Computed values

formula  symmetry  system  method  result
potassium metatitanate  #64  helium interstitial defect (Heᵢ)  r²SCAN  ΔM_tot of the cell on adding one He atom 0.00 μ_B
CuYBaSe₃  #63  -  r2SCAN's harmonic phonons, and in part a learned potential's expansion of a structure that it relaxed and DFT didn't  zero-point renormalization of the band gap (r2SCAN phonons) -78 meV; E_g(300 K) − E_g(static) with r2SCAN phonons -118 meV; slope of E_g(T) near 300 K with phonons from r2SCAN -0.207 meV/K